When a substitutional chromium impurity at the zinc site (CrZn) in GaInO4Zn (space group R3m) (modeled as ordered, 1 x 10^20 defects per cm^3 of charge +2 and 2 unpaired spins, ignoring phonon scattering by free carriers, mean over all directions) is calculated with HSE06 (partly with r2SCAN force constants) + T-matrix and Boltzmann transport (remark: the same calculation in r2SCAN missed its lab check on dopants that give free carriers; the defect's scattering is probably a little low; leaves out scattering by the defect's spin or reorientation; the real, disordered material conducts heat much less well), the k_L (T = 300 K, boundary scattering length 20 nm) is 5.08 W m⁻¹ K⁻¹, the k_L (T = 300 K, boundary scattering length 100 nm) is 8.70 W m⁻¹ K⁻¹ and the k_L (T = 300 K, boundary scattering length 1000 nm) is 14.6 W m⁻¹ K⁻¹.
When a substitutional arsenic impurity at the carbon site (AsC) in 3C-CSi (space group F-43m) (q = +1, n_def = 1 × 10²⁰ cm⁻³, no scattering by free carriers) is calculated with HSE06 (partly with r2SCAN force constants) + T-matrix and Boltzmann transport (remark: the same calculation in r2SCAN missed its lab check on dopants that give free carriers; may not be converged in the phonon mesh), the lattice thermal conductivity at 300 K with defect scattering from the mass difference only is 242 W m⁻¹ K⁻¹.
We ran r2SCAN + T-matrix and Boltzmann transport on Co on Al's site in alpha-Al2O3 (space group R-3c) (neutral, averaged over directions) (remark: this method missed its lab check) and found that its 300 K lattice thermal conductivity at a defect density of 1E17 cm-3 is 39.5 W m⁻¹ K⁻¹, its lattice thermal conductivity (LTC) with 1 × 10^18 defects/cm^3 at T = 300 K is 39.5 W m⁻¹ K⁻¹, its phonon thermal conductivity at 300 K and a defect density of 1 × 10¹⁹ cm⁻³ is 39.2 W m⁻¹ K⁻¹, its lattice thermal conductivity at 300 K for a defect concentration of 1 × 10²⁰ cm⁻³ is 36.7 W m⁻¹ K⁻¹ and its lattice thermal conductivity κ_L (300 K, 1e21 defects/cm³) is 26.2 W m⁻¹ K⁻¹.
We ran HSE06 (partly with r2SCAN force constants) + T-matrix and Boltzmann transport on La on In's site in zinc-blende InP (space group F-43m) (neutral, 1e20 defects/cm³) (remark: the same calculation in r2SCAN missed its lab check; from a small supercell, whose images affect the defect strongly) and found that its k_L (T = 300 K, boundary scattering length 20 nm) is 3.82 W m⁻¹ K⁻¹, its k_L (T = 300 K, boundary scattering length 100 nm) is 8.11 W m⁻¹ K⁻¹ and its k_L (T = 300 K, boundary scattering length 1000 nm) is 14.6 W m⁻¹ K⁻¹.
When interstitial Li in wurtzite BeO (space group P63mc) (charge +1, no free-carrier scattering, averaged over directions) is calculated with HSE06 (partly with r2SCAN force constants) + T-matrix and Boltzmann transport (remark: the same calculation in r2SCAN missed its lab check on dopants that give free carriers; the defect's scattering is probably a little low), the 300 K lattice thermal conductivity at a defect density of 1E17 cm-3 is 382 W m⁻¹ K⁻¹, the lattice thermal conductivity (LTC) with 1 × 10^18 defects/cm^3 at T = 300 K is 379 W m⁻¹ K⁻¹, the phonon thermal conductivity at 300 K and a defect density of 1 × 10¹⁹ cm⁻³ is 356 W m⁻¹ K⁻¹, the lattice thermal conductivity at 300 K for a defect concentration of 1 × 10²⁰ cm⁻³ is 255 W m⁻¹ K⁻¹ and the lattice thermal conductivity κ_L (300 K, 1e21 defects/cm³) is 135 W m⁻¹ K⁻¹.
When In on Ge's site in zinc-blende GeSi (space group F-43m) (ordered model, charge -1, no free-carrier scattering) is calculated with r2SCAN + T-matrix and Boltzmann transport (remark: this method missed its lab check on dopants that give free carriers; the real, disordered material conducts heat much less well), the 300 K lattice thermal conductivity at a defect density of 1E17 cm-3 is 127 W m⁻¹ K⁻¹, the lattice thermal conductivity (LTC) with 1 × 10^18 defects/cm^3 at T = 300 K is 124 W m⁻¹ K⁻¹, the phonon thermal conductivity at 300 K and a defect density of 1 × 10¹⁹ cm⁻³ is 105 W m⁻¹ K⁻¹, the lattice thermal conductivity at 300 K for a defect concentration of 1 × 10²⁰ cm⁻³ is 60.8 W m⁻¹ K⁻¹ and the lattice thermal conductivity κ_L (300 K, 1e21 defects/cm³) is 25.5 W m⁻¹ K⁻¹.
We ran HSE06 (partly with r2SCAN force constants) + T-matrix and Boltzmann transport on a substitutional cadmium impurity at the zinc site (CdZn) in TeZn (charge state q = 0) (remark: the same calculation in r2SCAN missed its lab check; a lower structure may have been missed; this charge state may not be the stable one) and found that its 300 K lattice thermal conductivity at a defect density of 1E17 cm-3 is 17.9 W m⁻¹ K⁻¹, its lattice thermal conductivity (LTC) with 1 × 10^18 defects/cm^3 at T = 300 K is 17.9 W m⁻¹ K⁻¹, its phonon thermal conductivity at 300 K and a defect density of 1 × 10¹⁹ cm⁻³ is 17.5 W m⁻¹ K⁻¹, its lattice thermal conductivity at 300 K for a defect concentration of 1 × 10²⁰ cm⁻³ is 14.8 W m⁻¹ K⁻¹ and its lattice thermal conductivity κ_L (300 K, 1e21 defects/cm³) is 8.34 W m⁻¹ K⁻¹.
We ran r2SCAN + T-matrix and Boltzmann transport on a substitutional antimony impurity at the gallium site (SbGa) in GaN (q = +2, n_def = 1 × 10²⁰ cm⁻³, no scattering by free carriers) (remark: this method missed its lab check on dopants that give free carriers; the defect's scattering is probably a little low) and found that its phonon thermal conductivity normal to the c-axis at 300 K is 153 W m⁻¹ K⁻¹ and its κ_L ∥ c at 300 K is 146 W m⁻¹ K⁻¹.
We ran r2SCAN + T-matrix and Boltzmann transport on a substitutional molybdenum impurity at the aluminum site (MoAl) in AlN (charge state +3, free-carrier scattering neglected, defect concentration 1 × 10²⁰ cm⁻³, directionally averaged) (remark: this method missed its lab check on dopants that give free carriers; the defect's scattering is probably a little low) and found that its k_L (T = 300 K, boundary scattering length 20 nm) is 24.4 W m⁻¹ K⁻¹, its k_L (T = 300 K, boundary scattering length 100 nm) is 44.3 W m⁻¹ K⁻¹ and its k_L (T = 300 K, boundary scattering length 1000 nm) is 70.4 W m⁻¹ K⁻¹.
We ran r2SCAN + T-matrix and Boltzmann transport on hydrogen at an interstitial site (H_i) in BN (space group F-43m) (neutral charge state with 1 unpaired electron) (remark: this method missed its lab check; leaves out scattering by the defect's spin or reorientation) and found that its 300 K lattice thermal conductivity at a defect density of 1E17 cm-3 is 814 W m⁻¹ K⁻¹, its lattice thermal conductivity (LTC) with 1 × 10^18 defects/cm^3 at T = 300 K is 808 W m⁻¹ K⁻¹, its phonon thermal conductivity at 300 K and a defect density of 1 × 10¹⁹ cm⁻³ is 755 W m⁻¹ K⁻¹, its lattice thermal conductivity at 300 K for a defect concentration of 1 × 10²⁰ cm⁻³ is 534 W m⁻¹ K⁻¹ and its lattice thermal conductivity κ_L (300 K, 1e21 defects/cm³) is 260 W m⁻¹ K⁻¹.
We ran r2SCAN + T-matrix and Boltzmann transport on substitutional nitrogen (NC) in C (space group Fd-3m) (neutral charge state with 1 unpaired electron) (remark: this method missed its lab check; leaves out scattering by the defect's spin or reorientation) and found that its 300 K lattice thermal conductivity at a defect density of 1E17 cm-3 is 2340 W m⁻¹ K⁻¹, its lattice thermal conductivity (LTC) with 1 × 10^18 defects/cm^3 at T = 300 K is 2290 W m⁻¹ K⁻¹, its phonon thermal conductivity at 300 K and a defect density of 1 × 10¹⁹ cm⁻³ is 1970 W m⁻¹ K⁻¹, its lattice thermal conductivity at 300 K for a defect concentration of 1 × 10²⁰ cm⁻³ is 1110 W m⁻¹ K⁻¹ and its lattice thermal conductivity κ_L (300 K, 1e21 defects/cm³) is 466 W m⁻¹ K⁻¹.
We ran HSE06 (partly with r2SCAN force constants) + T-matrix and Boltzmann transport on a substitutional arsenic impurity at the aluminum site (AsAl) in B3 AlP (q = +2, n_def = 1 × 10²⁰ cm⁻³, no scattering by free carriers) (remark: the same calculation in r2SCAN missed its lab check on dopants that give free carriers) and found that its lattice thermal conductivity at 300 K with defect scattering from the mass difference only is 60.9 W m⁻¹ K⁻¹.